Calculations on Sb4SeS2Te3 [Cm] with PET-OMat-S (machine-learned potential) (remark: doubtful: it includes the strain energy of another functional's geometry) yield an energy of mixing from Sb4Se3Te3 and Sb4S3Te3 in the R3m structure of 1.095 meV/atom.

Calculations on Sb8Se5STe6 [Cm] with HSE06+D3(BJ) (remark: doubtful: it includes the strain energy of another functional's geometry) yield an energy of mixing from Sb4Se3Te3 and Sb4S3Te3 in the R3m structure of -0.708 meV/atom.